Calculated properties

Task: estimate the PBEsol result for rhombohedral Sr2NCl (strontium nitride chloride) (R-3m) ((0001)-plane biaxial strain: -4.5%) (remark: without LO-TO splitting).
Answer: highest zone-center phonon frequency 437 cm-1

Q: What does PBE+D3(BJ) give for W4SSe7 (P3m1)?
A: The calculated smallest direct gap is 1.110 eV.

Task: estimate the PBEsol result for orthorhombic Hf2Sr2SiCl5 (Immm).
Answer: volume 23.5 Å³/atom

Task: estimate the LDA result for monoclinic ordered SnS1.5Se0.5 (Cm).
Answer: volume 22.4 Å³/atom

Task: estimate the PBE result for tetragonal SiO2 (silicon(IV) oxide) (I4/mmm).
Answer: calculated band gap 5.36 eV
As measured, SiO2 (quartz, P3121) has a band gap of 9.0 eV (approximate).

Q: What does PBE+U give for cubic Fe5BeO8 (F-43m)?
A: The formation energy is -1.79 eV/atom.

Q: What does HSE03 give for trigonal ordered AlP0.5As0.5 (P3m1)?
A: The calculated band gap is 2.23 eV.

Task: estimate the LDA result for orthorhombic ordered TiSe0.5S0.5 (Pmm2) ((010)-plane biaxial strain: +3.6%).
Answer: longest distance from S to its first shell of neighbours 2.502 Å and strain normal to the (010) plane -2.275 %